NbP (space group P6$_3$/mmc, no. 194) by GGA-PBE -> cell volume per atom 16 Å³ per atom
θ-Al2O3 (space group C2/m), -3% biaxial strain in the (001) plane by GGA-PBEsol -> m$_e$* 0.40 m0
LaIBr (space group P-6m2, no. 187) by PBE+D3(BJ) -> cell parameter a 4.165 angstrom, c-axis length 14.34 angstrom, volumetric mass density 5.332 g/cc, mean NN distance 3.135 angstrom
BiSbBr$_6$, atomically thin sheet by HSE06@PBE -> EA 3.9 eV